{"compound": "gas-phase reaction SnCl3(OiPr) → SnCl3 + OiPr", "method": "a collision-limit estimate on CCSD(T)//PBE0-D3(BJ)", "remark": "not checked against measurements", "upper bound on log10(k∞/s⁻¹) at 200 °C": -16.3, "upper bound on log10(k∞/s⁻¹) at 300 °C": -10.0, "upper bound on log10(k∞/s⁻¹) at 400 °C": -5.6}
{"compound": "gas-phase reaction Ti(SiMe3)(NMe2)3 → Ti(NMe2)3 + SiMe3", "method": "a collision-limit estimate on r2SCAN-D4//PBE0-D3(BJ)", "remark": "not checked against measurements", "upper bound on log10(k∞/s⁻¹) at 200 °C": -4.8, "upper bound on log10(k∞/s⁻¹) at 300 °C": -0.6, "upper bound on log10(k∞/s⁻¹) at 400 °C": 2.4}